r²SCAN gives V_O with added N near the a-HfO2/a-In2O3 interface (2.4 Å into the amorphous In2O3 from interface 1) (remark: one site in one model; a metastable level in HSE06; the glass itself may hold the carrier; includes a wider rearrangement of the stack; the same calculation in HSE06 missed its lab check) a thermodynamic transition level ε(+3/+2) relative to the valence band maximum of amorphous In2O3 of 0.67 eV.
transition-state theory on optB88-vdW//r²SCAN+rVV10 predicts that the reaction O-H* + AlMe2(OiPr) → O-AlMe2* + iPrOH (AlMe2(OiPr) = isopropoxodimethylaluminium) at a full inhibitor layer of bis(dimethylamino)dimethylsilane (bound by SiMe2(NMe2)2 + H* → SiC4H12N* + C2H7N; 2.1 per nm²) on a-SiO2 with an OH site density of 4.1 sites/nm² (1.45 nm² cell, gas at 10 Pa) (remark: not checked against measurements; from a constrained structure, not a true saddle; one patch of a glass that a learned potential made; the slab has a lower form; the top may be a constrained point on the way into the layer; with estimated vibrations) has a log10 of the net rate per site in s⁻¹ at 150 °C, for this reaction in the absence of competing ones of 4.3, a log10 of the net rate per site in s⁻¹ at 250 °C, for this reaction in the absence of competing ones of 3.6 and a log10 of the net rate per site in s⁻¹ at 350 °C, for this reaction in the absence of competing ones of 2.6.
LAK on r²SCAN geometries predicts that an In atom (neighbours O at 2.10, 2.16, 2.18, 2.21, 2.23 and 2.45 Å; nearest metal Ga at 3.18 Å; 4.3 Å from the defect) at an O vacancy (charge +1; the missing O was bonded to 1 In and 2 Ga; nearest metals Ga at 1.8 Å, Ga at 2.0 Å, In at 2.3 Å, In at 3.3 Å and Ga at 3.5 Å) in amorphous In-Ga oxide (In:Ga = 1:2) (remark: not checked against measurements; a learned potential made the glass; it may ionize in a larger cell; the isotropic part lacks core polarization; this form is never the stable one in HSE06) has a ¹¹⁵In Fermi contact hyperfine coupling of 113 MHz, a principal value of A(¹¹⁵In) with the smallest magnitude of 111 MHz, an A_mid(¹¹⁵In) (hyperfine principal value of intermediate magnitude) of 111 MHz and a ¹¹⁵In A-tensor principal value (largest by absolute value) of 118 MHz.
LAK on r²SCAN geometries gives an O atom (bonded to 2 Ga and 1 Zn at 1.85 to 1.91 Å) in non-crystalline In–Ga–Zn oxide with [In]:[Ga]:[Zn] = 1:2:1 (defect-free, quenched sample 4) (remark: such values missed their lab check; a learned potential made the glass) an oxygen-17 quadrupolar coupling C_Q of 5.52 MHz.
r²SCAN+rVV10 predicts that SOCl2 on clean Rh(111) (coverage 1.01 per nm², intact) (remark: at best metastable, as a reacted form is lower in r2SCAN+rVV10) has a minimum O-Rh distance between adsorbate O and surface Rh of 2.23 Å, a minimum S-Rh distance between adsorbate S and surface Rh of 2.11 Å, a largest S-Cl bond length change, adsorbed minus free molecule of 0.063 Å and a largest S-O bond length change, adsorbed minus free molecule of 0.055 Å.
HISS gives a Si dangling bond (backed by three Si) near the interface of HfO2 on Si(001) (0.6 Å into the Si from interface 1, the upper (001) face of Si against HfO2, total charge 0, reaction: Si• + H2 → Si-H + H) (remark: one path at one site in one model; the released atom ends up bonded, not free; the same calculation in HSE06 missed its lab check) an IS energy referenced to the separated reactants, neutral dangling bond and gas-phase H2 of 0.31 eV, a transition-state energy relative to the isolated neutral dangling bond and gas-phase H2 of 1.41 eV, an EFS relative to neutral DB + H2(g) of 0.65 eV and a ΔE(∞), reactants and products each at infinite separation of 1.16 eV.
r²SCAN predicts that wurtzite AlN alloyed with Ca and Ti at 16.7% and 16.7% of the cation sites, respectively ((0001) film at +1% biaxial strain, one quasi-random Al32Ca8Ti8N48 cell, single domain) (remark: not checked against measurements) has a C11 of 277 GPa, a C12 of 123 GPa, a C13 of 108 GPa, a C33 of 224 GPa and a C44 of 90 GPa.
one-shot HSE06 on r²SCAN+rVV10 orbitals and geometries predicts that a freestanding (010)-oriented ZrO2 thin film 6 cation layers thick, cut from the ferroelectric orthorhombic Pca2_1 phase (polar axis c, with 2 × (O replaced by NH) on each face per 27 Å² cell) (remark: not checked against measurements; sensitive to the arrangement of H; the k-mesh can miss a band edge) has an energy from the valence band maximum to the vacuum level (average of both surfaces) of 6.25 eV, an average electron affinity (EA) of the top and bottom surfaces of 1.58 eV and a calculated band-gap energy (counting any surface states) of 4.66 eV.
ωB97X-D3(BJ) gives gaseous MoF5(NCO)⁻ (doublet, anion of: pentafluoro(isocyanato)molybdenum) (remark: a structure keeps a stray imaginary mode) a Hirshfeld charge of the molybdenum atom of 0.92 e, a minimum Hirshfeld atomic charge q(F) of -0.32 e, a max. Hirshfeld charge on one F atom of -0.29 e, a Hirshfeld charge on the isocyanato ligand of -0.46 e, a Hirshfeld spin density on Mo of 0.78 and a minimum F atomic spin population (Hirshfeld) of 0.03.
DD-r²SCAN predicts that P on N's site in wurtzite AlN (P63mc) (in its lowest form at each charge) (remark: not checked against measurements) has a trap level Et − Ev (2+/+) of 0.95 eV, a pressure derivative of the (+2/+1) level position above the valence-band maximum of 3 meV/GPa and a pressure coefficient of the energy separation from the (+2/+1) level up to the CBM of 41 meV/GPa.
HSE06 on r²SCAN+rVV10 geometries gives Ti:ZrO2 in the antipolar Pbca phase, 6.25 cation% Ti (clamped to the polar phase's (001) plane at 0% biaxial strain, in its own lowest orientation, one quasi-random Zr30Ti2O64 cell) (remark: not checked against measurements) a film energy relative to the polar orthorhombic phase (Pca2_1) film of 0.8 meV per formula unit.
rev-vdW-DF2 gives Pb grown pseudomorphically on monolayer WS2 (remark: the same calculation in r2SCAN+rVV10 missed its lab check on wetting) a differential formation energy per atom of monolayer 1, unstrained bulk metal reference (wetting if negative) of 0.52 eV, a layer-resolved formation energy per atom, ML 2, relative to unstrained bulk metal of 0.17 eV, a layer-resolved formation energy per atom, ML 3, relative to unstrained bulk metal of 0.20 eV and a formation energy of the first monolayer per unit area, from the bulk metal and the bare substrate of 0.96 J m⁻².
r²SCAN with a full core hole predicts that an O atom (neighbours In at 2.04 Å (which has 5 O), In at 2.08 Å (6 O), In at 2.09 Å (5 O)) in amorphous In-Ga-Zn oxide (In:Ga:Zn = 10:1:1) (defect-free, quenched sample 4, 1 eV broadening, energy scale calibrated to ZnO's measured peak) (remark: such values missed their lab check; a learned potential made the glass) has an O K-edge XANES peak energy (peak 5 of 5) of 544.2 eV.
HSE06 predicts that a vacancy of Ga in β-Ga2O3 (C2/m) (charge 0, spin 1/2, on the Ga site with 4 O at a mean 1.84 Å, about C1 symmetry, nucleus: O with 1 O at 1.31 Å and 1 Ga at 2.20 Å, with the most spin) (remark: this charge is never the stable one) has an a_iso(¹⁷O) of -52.2 MHz, a ¹⁷O anisotropic HFCC A_aniso (A∥ = A_iso + 2A_aniso) of -102 MHz, a ¹⁷O quadrupolar coupling constant CQ of 16.3 MHz, a nuclear quadrupole coupling asymmetry η of 0.76, a Voronoi spin population of the atom of 0.592 electrons and a site-projected net spin of s character (PAW sphere) of 0.010 electrons.
r²SCAN+rVV10//rev-vdW-DF2 gives Al(Me-amd)I2(a) → AlI2(a) + Me-amd(a) over CoAl(110) with Al/Co termination (Me-amd: N,N'-dimethylacetamidinate) (remark: the same calculation in rev-vdW-DF2 missed its lab check; the energy of spin polarization is rev-vdW-DF2's; close to its periodic image, so may depend on the cell's size; only an estimate, as no saddle converged; the slab's lower magnetic state isn't used; further bonds break past the saddle) an apparent activation energy relative to the gas-phase reactant of -1.01 eV.
r²SCAN gives Mg-doped Pbcn Hf0.5Zr0.5O2 (3.12 cat.% Mg) with compensating O vacancies on 1.56% of O sites (stress-free, one quasi-random Zr16Hf15MgO63 cell) (remark: not checked against measurements) a minimum pseudocubic lattice parameter of 4.953 Å, a bpc (apc ≤ bpc ≤ cpc) of 5.226 Å and a longest pseudocubic lattice parameter of 5.712 Å.